Simulation summary

wurtzite GaN [P63mc], Sc_Ga–Ge_Ga, charge +1, atom: Sc with 4 N at 2.05 to 2.10 Å, part of the defect by HSE06 ΔSCF on r2SCAN geometries (remark: such values missed their lab check, which had only other elements) → core-level Sc 2p binding-energy shift (relative to Sc on Ga's site at charge 0) 0.52 eV